First-principles data

Compound; Functional; Remark; Activation energy (Ea) relative to the adsorbed reactant state [eV]; TS energy vs. gas-phase reactant [eV]
BHCl2(ads) → BCl2(ads) + H(ads) on the Ru(0001) surface; r2SCAN+rVV10//rev-vdW-DF2; the same calculation in rev-vdW-DF2 missed its lab check; 0.16; -2.38